First-principles data

Q: What does rVV10 give for 2H-TaSe2 in P6_3/mmc, No. 194 (uniaxial strain ε = -3% along [11-20])?
A: The density of states within about 0.2 eV of the Fermi level is 0.845 states/eV per atom, the energy relative to the unstrained cell is 8.766 meV/atom and the uniaxial stress, positive in tension is -4.267 GPa.

Q: What does PBEsol give for TiNbW2C3 in Cm, No. 8?
A: The density of states within about 0.2 eV of the Fermi level is 0.291 states/eV per atom.

Q: What does PBEsol give for MnRh2Ga in Fm-3m, No. 225?
A: The density of states within about 0.2 eV of the Fermi level is 0.633 states/eV per atom, the mean Fermi velocity is 2.192 10⁵ m/s, the spin polarisation near the Fermi level is 86.67 %, the shear modulus (Hill average) is 99.00 GPa, the Young's modulus (Hill average) is 257.7 GPa and the elastic constant C11 is 306.5 GPa.

Q: What does BEEF-vdW give for KCaNb2O6 in Cmmm, No. 65?
A: The density of states within about 0.2 eV of the Fermi level is 0.189 states/eV per atom.